Computed values

- CuGa2AsS2 (space group I-4m2): DFT-HSE06 calculated band gap Eg 1.17 eV
- Ca2CuO2Cl (space group R-3m): DFT-HSE06 calculated band gap Eg 4.21 eV
- Ca1 Co1 O6 Sr3 (space group R-3c): DFT-HSE06 calculated band gap Eg 3.03 eV
- H16 Mg1 Zr7 (space group Fm-3m): DFT-HSE06 calculated band gap Eg 0.00 eV
- Ca1 Ge2 Rh2 (space group P4/nmm): DFT-HSE06 calculated band gap Eg 0.00 eV
- Am1 C2 Li1 N4 (space group P21/m): DFT-r2SCAN calculated band gap Eg 0.10 eV
- Co1 Mo2 O10 Sb2 (space group C2/c): DFT-HSE06 calculated band gap Eg 2.95 eV
- Cs2HfCl4F2 (space group C2/m): DFT-HSE06 calculated band gap Eg 5.71 eV
- Cs2TiOF4 (space group Cmcm): DFT-r2SCAN calculated band gap Eg 5.03 eV
- Cr1 Eu1 O6 Po1 (space group P-31c): DFT-HSE06 calculated band gap Eg 1.76 eV
- Ac1 Ba1 N4 Np1 (space group I4mm): DFT-HSE06 calculated band gap Eg 1.63 eV
- Cu2 Ga1 Se3 (space group Cc): DFT-HSE06 calculated band gap Eg 0.00 eV